DFT results

| compound | symmetry | system | theory | result |
|---|---|---|---|---|
| AgCr$_{3}$N | No. 115 | - | rVV10 | density of states N(E) averaged over approximately E$_{F}$ ± 0.4 eV 0.898 states/eV per atom; maximum local spin moment 1.739 μ_B |
| Co$_{6}$NbGe$_{3}$Si$_{3}$ | No. 183 | [0001]–[1$\bar{1}$00] shear strain: +4.5% | DFT (r2SCAN) | density of states N(E) averaged over approximately E$_{F}$ ± 0.4 eV 0.546 states/eV per atom |